Crystal  Symmetry  Method  Remark  Energy difference ΔE with respect to the P212121 phase [meV atom⁻¹]
fluorite-type SiO2  Fm-3m  r2SCAN  doubtful: it includes the strain energy of another functional's geometry  1315